Ruddlesden-Popper dibarium stannate (100) surface, 4.2 Å thick film
functional: MS1
remark: doubtful: it includes the strain energy of another functional's geometry
surface energy: 0.73 J/m^2

tetragonal Ti8Ir2AgAu (space group No. 139)
functional: DFT-PBEsol
heat of formation: -0.47 eV/atom